First-principles data

crystal & method & remark & result \\
\hline
amorphous Fe73B19Ta8 & r²SCAN & a learned potential made the glass & material density 8.580 g cm⁻³; average CN 12.3; mean bond distance 2.519 Å; per-atom formation energy 0.0269 eV atom⁻¹ \\
non-crystalline Si$_{0.82}$Ge$_{0.12}$Al$_{0.06}$O$_{1.97}$ & r2SCAN+rVV10 & a learned potential made the glass & material density 2.391 g cm⁻³; Young's modulus 66.6 GPa; mean cation coordination number 3.99; mean bond distance 1.640 Å; per-atom formation energy -2.83 eV atom⁻¹ \\
amorphous Al82Zr18 oxynitride with 33% N & r2SCAN+rVV10 & a learned potential made the glass & material density 3.679 g cm⁻³; Young's modulus 181 GPa; mean cation coordination number 4.60; mean bond distance 1.913 Å; per-atom formation energy -2.62 eV atom⁻¹ \\
a-Fe$_{0.57}$Co$_{0.1}$B$_{0.2}$P$_{0.13}$ & r²SCAN & a learned potential made the glass & material density 7.013 g cm⁻³; average CN 11.6; mean bond distance 2.435 Å; per-atom formation energy -0.0879 eV atom⁻¹ \\